Simulation summary

- Al2InBP4 [#160], neutral B vacancy (V_B), calculated in a cell of 32 atoms: BLYP total spin moment ms of the cell 1.004 Bohr magnetons, maximum local spin moment 0.152 Bohr magnetons
- CuTiZr2, (110) surface slab, thickness t ≈ 11 Å: LDA density of states within about 0.2 eV of the Fermi energy 1.313 states/eV per atom
- AgSbSeS2 [Cm]: PBEsol atomic volume 24.7 A^3/atom
- AlHg2CuTe4 [#31], substitutional Ni impurity at the Al site (Ni_Al), 1-in-4 replacement: PBEsol (remark: doubtful) energy of substitution 1.35 eV